Computed values

r2SCAN+D3(BJ) gives trigonal Ti3S3Se2Te (No. 156) a density of states within about 0.2 eV of the Fermi level of 0.468 states/eV per atom.
HSEsol+SOC gives Ti2PdNi3Al2 (P-4m2) (+1.5% shear strain between [001] and [100]) a density of states within about 0.2 eV of the Fermi level of 0.507 states/eV per atom, an energy relative to the unstrained cell of -0.568 meV/atom and a shear stress of 0.649 GPa.
revTPSS predicts that cubic YAuAgAl (No. 216) has a density of states within about 0.2 eV of the Fermi level of 0.374 states/eV per atom and a mean Fermi velocity of 6.898 10⁵ m/s.
BEEF-vdW gives rhombohedral Sc3S2 (No. 166) a density of states within about 0.2 eV of the Fermi level of 0.951 states/eV per atom.
OFR2 gives monoclinic PdNb2S4Se2 (No. 12) (+1% uniaxial strain along [010]) a density of states within about 0.2 eV of the Fermi level of 0.174 states/eV per atom.
GGA-PBEsol gives monoclinic CoTe5 (No. 10) (at 3 GPa) a density of states within about 0.2 eV of the Fermi level of 0.582 states/eV per atom.
HISS+SOC gives cubic LiRuPdIn (No. 216) a density of states within about 0.2 eV of the Fermi level of 0.518 states/eV per atom and a mean Fermi velocity of 6.866 10⁵ m/s.
GGA-PBEsol gives tetragonal Pd2HfGe2 (No. 139) a density of states within about 0.2 eV of the Fermi level of 0.519 states/eV per atom.